First-principles data

Within r2SCAN, Ca₄Pt₂Zn₃ (No. 12) is found to have a calculated band gap with spin-orbit coupling of 0.00 eV.

Within r2SCAN, FeTa₄Se₈ (No. 194) is found to have a calculated band gap with spin-orbit coupling of 0.00 eV.

Within r2SCAN, ZrTaFeRu (No. 99) is found to have a calculated band gap with spin-orbit coupling of 0.00 eV.

Within HSE06, Rb2Au3Tl (Pmma) is found to have a calculated band gap with spin-orbit coupling of 0.00 eV.